Calculated properties

PBEsol with spin–orbit coupling + Boltzmann transport gives the (110) surface of PtAl2 in the fluorite structure after adsorption of one F atom per simulation cell (148 Å² surface cell) (remark: the same calculation in r2SCAN missed its lab check on pure metals) a diffuse scattering fraction 1 - p (0 for specular scattering) of 0.434, a resistivity size-effect coefficient per surface, Δρ × t, thick-film limit, average over current directions of 6.70 μΩ cm nm, a thickness-normalized surface resistivity contribution, Δρ·t per surface, thick film, [1-10] current direction of 5.65 μΩ cm nm, a thickness-normalized surface resistivity contribution, Δρ·t per surface, thick film, [001] current direction of 7.75 μΩ cm nm, a per-defect diffuse scattering cross section of 13.5 Å² and a ρt (defective) − ρt (clean), scaled to an areal defect density of 1 nm⁻² of 2.08 μΩ cm nm.

LAK + Boltzmann transport predicts that CsCl-type ScAl(110) with 7.8 O atoms per nm², deposited at random and annealed (mean of 2 samples, 128 Å² surface cell) (remark: the same calculation in r2SCAN missed its lab check on pure metals; the bare face reconstructs in this cell) has a diffuse scattering fraction 1 - p (0 for specular scattering) of 0.538, a resistivity size-effect coefficient per surface, Δρ × t, thick-film limit, average over current directions of 20.70 μΩ cm nm, a thickness-normalized surface resistivity contribution, Δρ·t per surface, thick film, [001] current direction of 20.19 μΩ cm nm and a thickness-normalized surface resistivity contribution, Δρ·t per surface, thick film, [1-10] current direction of 21.20 μΩ cm nm.

r²SCAN + Boltzmann transport gives hexagonal close-packed Ru(11-20) with one H adsorbate per cell (80 Å² surface cell) (remark: this method missed its lab check) a diffuse scattering fraction 1 - p (0 for specular scattering) of 0.683, a resistivity size-effect coefficient per surface, Δρ × t, thick-film limit, average over current directions of 5.26 μΩ cm nm, a thickness-normalized surface resistivity contribution, Δρ·t per surface, thick film, [0001] current direction of 2.77 μΩ cm nm, a thickness-normalized surface resistivity contribution, Δρ·t per surface, thick film, [1-100] current direction of 7.75 μΩ cm nm, a per-defect diffuse scattering cross section of 4.4 Å² and a ρt (defective) − ρt (clean), scaled to an areal defect density of 1 nm⁻² of 0.34 μΩ cm nm.

r²SCAN + Boltzmann transport predicts that bcc W(100) with one adsorbed H atom per cell (161 Å² surface cell) (remark: this method missed its lab check; the bare face reconstructs in this cell) has a diffuse scattering fraction 1 - p (0 for specular scattering) of 0.506, a dρ/d(1/t) per surface in the thick-film limit of 9.83 μΩ cm nm, a per-defect diffuse scattering cross section of 12.7 Å² and a ρt (defective) − ρt (clean), scaled to an areal defect density of 1 nm⁻² of 2.47 μΩ cm nm.

LAK + Boltzmann transport gives CsCl-type RhAl(110) carrying a lone Si adsorbate in every surface cell (100 Å² surface cell) (remark: the same calculation in r2SCAN missed its lab check on pure metals; a wider cell would probably scatter more) a diffuse scattering fraction 1 - p (0 for specular scattering) of 0.253, a resistivity size-effect coefficient per surface, Δρ × t, thick-film limit, average over current directions of 7.40 μΩ cm nm, a thickness-normalized surface resistivity contribution, Δρ·t per surface, thick film, [001] current direction of 7.63 μΩ cm nm, a thickness-normalized surface resistivity contribution, Δρ·t per surface, thick film, [1-10] current direction of 7.37 μΩ cm nm, a per-defect diffuse scattering cross section of 15.4 Å² and a ρt (defective) − ρt (clean), scaled to an areal defect density of 1 nm⁻² of 4.50 μΩ cm nm.

r²SCAN + Boltzmann transport predicts that pristine Ru-terminated (100) surface of CsCl-type RuAl (primitive surface cell) (remark: this method missed its lab check on pure metals) has a diffuse scattering fraction 1 - p (0 for specular scattering) of 0.037, a dρ/d(1/t) per surface in the thick-film limit of 0.31 μΩ cm nm, a fraction of drift momentum lost in electron scattering, 1 - p, before relaxation (0 if specular) of 0.017 and a thickness-normalised excess resistivity Δρ·d for one surface of a thick film, 100% diffuse scattering of 8.33 μΩ cm nm.

LAK + Boltzmann transport gives Al-terminated CsCl-type NiAl(100) with one adsorbed Al atom per cell (131 Å² surface cell) (remark: the same calculation in r2SCAN missed its lab check on pure metals) a diffuse scattering fraction 1 - p (0 for specular scattering) of 0.279, a dρ/d(1/t) per surface in the thick-film limit of 3.15 μΩ cm nm, a per-defect diffuse scattering cross section of 33.8 Å² and a ρt (defective) − ρt (clean), scaled to an areal defect density of 1 nm⁻² of 3.82 μΩ cm nm.

r²SCAN + Boltzmann transport gives Al-terminated θ-CuAl2(110) roughened by 0.25 monolayer of its own atoms on random lattice sites (mean of 2 samples, cut with its top layer 1.35 Å above the next (Al) layer, termination variant 1, 163 Å² surface cell) (remark: this method missed its lab check on pure metals) a diffuse scattering fraction 1 - p (0 for specular scattering) of 0.843, a resistivity size-effect coefficient per surface, Δρ × t, thick-film limit, average over current directions of 11.04 μΩ cm nm, a thickness-normalized surface resistivity contribution, Δρ·t per surface, thick film, [001] current direction of 10.28 μΩ cm nm and a thickness-normalized surface resistivity contribution, Δρ·t per surface, thick film, [1-10] current direction of 11.81 μΩ cm nm.

r²SCAN + Boltzmann transport gives fcc Ir(100) with a thin Ru capping layer prepared by melt-quenching (layer of 27 atoms per nm², mean of 2 samples, 118 Å² surface cell) (remark: this method missed its lab check; a learned potential made the layer; so thin a layer can crystallize, which makes the result depend on the cell) a diffuse scattering fraction 1 - p (0 for specular scattering) of 0.445 and a dρ/d(1/t) per surface in the thick-film limit of 3.30 μΩ cm nm.

r²SCAN + Boltzmann transport gives Pd/Si-terminated Fe2P-type Pd2Si(10-10) with a flat, clean surface (primitive surface cell) (remark: this method missed its lab check on pure metals) a diffuse scattering fraction 1 - p (0 for specular scattering) of 0.389, a resistivity size-effect coefficient per surface, Δρ × t, thick-film limit, average over current directions of 11.93 μΩ cm nm, a thickness-normalized surface resistivity contribution, Δρ·t per surface, thick film, [0001] current direction of 5.44 μΩ cm nm, a thickness-normalized surface resistivity contribution, Δρ·t per surface, thick film, [1-210] current direction of 18.42 μΩ cm nm, a fraction of drift momentum lost in electron scattering, 1 - p, before relaxation (0 if specular) of 0.387 and a thickness-normalised excess resistivity Δρ·d for one surface of a thick film, 100% diffuse scattering of 30.64 μΩ cm nm.

r²SCAN + Boltzmann transport gives C11b MoSi2(110) with a flat, clean surface (142 Å² surface cell) (remark: this method missed its lab check on pure metals) a diffuse scattering fraction 1 - p (0 for specular scattering) of 0.000, a resistivity size-effect coefficient per surface, Δρ × t, thick-film limit, average over current directions of 0.00 μΩ cm nm, a thickness-normalized surface resistivity contribution, Δρ·t per surface, thick film, [1-10] current direction of 0.00 μΩ cm nm, a thickness-normalized surface resistivity contribution, Δρ·t per surface, thick film, [001] current direction of 0.00 μΩ cm nm, a fraction of drift momentum lost in electron scattering, 1 - p, before relaxation (0 if specular) of 0.000 and a thickness-normalised excess resistivity Δρ·d for one surface of a thick film, 100% diffuse scattering of 91.77 μΩ cm nm.

LAK + Boltzmann transport predicts that fcc Ir(110) surface covered by a thin Al2O3 layer quenched from the melt (layer of 52 atoms per nm², mean of 2 samples, 125 Å² surface cell) (remark: the same calculation in r2SCAN missed its lab check; a learned potential made the layer) has a diffuse scattering fraction 1 - p (0 for specular scattering) of 0.740, a resistivity size-effect coefficient per surface, Δρ × t, thick-film limit, average over current directions of 5.24 μΩ cm nm, a thickness-normalized surface resistivity contribution, Δρ·t per surface, thick film, [1-10] current direction of 4.02 μΩ cm nm and a thickness-normalized surface resistivity contribution, Δρ·t per surface, thick film, [001] current direction of 6.46 μΩ cm nm.